Simulation summary

| Compound | Symmetry | Method | Hole effective mass (harmonic mean over directions) [m_0] |
|---|---|---|---|
| LaKTe$_2$ | R3m, No. 160 | WC | 0.551 |